First-principles data

When an In atom (bonded to 6 O; 3.91 Å from the defect) (the higher in coupling of 2 such) at an O vacancy holding one H (charge -1; as H on metal; the missing O was bonded to 2 In and 2 Zn; nearest metals In at 2.0 Å, Zn at 2.0 Å, In at 2.5 Å, Zn at 2.8 Å and Ga at 3.6 Å) in amorphous form of InGaZnO₄ is calculated with HSE06 on r²SCAN geometries (remark: such values missed their lab check, which had only other elements; a learned potential made the glass; it may ionize in a larger cell; metals trap two of the electrons, and in HSE06 such forms are almost never as stable as charge +1), the ¹¹⁵In NQCC (C_Q) is 326 MHz.